Computed values

PET-OMat-S (machine-learned potential) gives monoclinic Rh5Sn in C2/m (remark: without LO-TO splitting) a top optical phonon of 213 cm-1. r2SCAN predicts that the (11-20) surface of In2Ga2BAs5 in R3m (4.0 Å film) has a mean distance to the nearest neighbour of 2.319 Å, a distance between the film's outermost nuclei of 2.897 Å and a shortest distance between two atoms of 1.998 Å. PBEsol+D3 gives tetragonal Cs2SnCl2I2 in I4/mmm a mean electron mass of 0.27 m_e. BEEF-vdW gives hexagonal ZrPd2Sb in P6_3/mmc a density of states within about 0.2 eV of the Fermi level of 0.622 states/eV per atom. LDA predicts that the (100) surface plane of tetragonal Mg2Rh2Al in P4/mbm (film thickness 6.3 Å) has a density of states within about 0.2 eV of the Fermi level of 0.476 states/eV per atom. r2SCAN predicts that trigonal Hf3PtSe8 in P-3m1 has a calculated widest gap near the Fermi level of 0.506 eV and a calculated gap between filled and empty levels of 0.506 eV. r2SCAN+rVV10 gives the (110) surface plane of tetragonal Ta5Pd in P4/mmm (film thickness 9.3 Å) a work function of 4.74 eV. LDA gives Mo3VSeTe7 in P3m1 (remark: doubtful: the moment doesn't fit the electron count, so bands are partly filled on this k-mesh) a largest spin moment on one atom of 0.831 μB. As measured, SnO (P4/nmm) has an electron affinity of 3.8 eV (printed film about 4 nm thick, UPS). r2SCAN predicts that the (010) surface of SnO in P212121 (8.2 Å film) has an electron affinity of 3.55 eV. HSE06 predicts that the (010) surface of Sc6PtSe5 in C2/m (5.7 Å film) has an electron affinity of 2.79 eV. r2SCAN predicts that a neutral F interstitial in monoclinic ScInCrF6 in C2 (pure-element reservoirs, 27-atom supercell) has a defect formation energy of -4.29 eV. r2SCAN+rVV10 predicts that an Ag dopant on a Mg site in monoclinic Mg2Sn2P3As in C2 (1-in-12 replacement) has a substitution energy of 2.44 eV. HSE06 gives tetragonal ordered Mg0.4Cd0.6S in I-4m2 a volume of 24.3 Å³/atom. r2SCAN+rVV10 gives the (010) surface plane of orthorhombic NbVMo3 in Cmcm (film thickness 15.6 Å) a work function of 3.88 eV. HSE06 predicts that tetragonal Np2Pd2In in P4/mbm (remark: not the ground state) has a net moment of 1.63 μB/atom. PBEsol predicts that Rb4BeP2 in R-3m has an elastic constant C13 of 7.07 GPa, an elastic constant C33 of 41.46 GPa, an elastic constant C44 of 4.70 GPa, a Poisson's ratio (Hill average) of 0.300, a longitudinal speed of sound in a polycrystal of 3.122 km/s and a transverse speed of sound in a polycrystal of 1.670 km/s. r2SCAN gives tetragonal Fe2Al in I4_1/amd a lattice constant a of 3.636 Å, a lattice constant c of 22.64 Å, a density of 6.153 g/cm³, a mean distance to the nearest neighbour of 2.572 Å and a shortest distance between two atoms of 2.571 Å. PBEsol predicts that orthorhombic scandium sesquisulfide (Sc2S3) in Fddd has a volume of 20.5 Å³/atom. PBEsol predicts that the (010) surface of RuIr2Co in Cm (5.4 Å film) has a surface energy of 3.45 J/m2. HSE06 predicts that a neutral S vacancy (next to 2 Pt and 1 Ti) in TiSnPtS6 in Cm (27-atom cell) has a calculated widest gap near the Fermi level of 0.866 eV and a calculated gap between filled and empty levels of 0.866 eV. r2SCAN gives a neutral O monovacancy (site 4 of 4) in rhombohedral MgCd3Zn2O6 in R3 (pure-element reservoirs, 24-atom supercell) a defect formation energy of 2.83 eV. HSE06 predicts that the (11-20) surface plane of rhombohedral LaPdAuIn in R3m (film thickness 4.7 Å) has a density of states within about 0.2 eV of the Fermi level of 0.291 states/eV per atom. HSE06 gives the (010) surface plane of monoclinic ordered CdS0.2Te0.8 in Cm (film thickness 6.8 Å) a calculated band gap of 2.29 eV. rev-vdW-DF2 predicts that Bi2As2Se4TeS in P2/m (remark: doubtful: the gap is so narrow that the bands may be inverted) has a mean electron mass of 0.14 m_e.